Calculated properties

## BaCu2SnS4 [P3121]
r2SCAN+rVV10 results
net spin moment: 0.00 μB per atom

## α-Ga
r2SCAN results
net spin moment: 0.00 μB per atom

## monoclinic potassium sodium gallium selenide KNa$_{3}$Ga$_{4}$Se$_{6}$ [C2/m]
r2SCAN+rVV10 results
net spin moment: 0.00 μB per atom

## tetragonal CdAg$_{16}$B$_{15}$Se$_{32}$ [I-4]
r2SCANh results
net spin moment: 0.00 μB per atom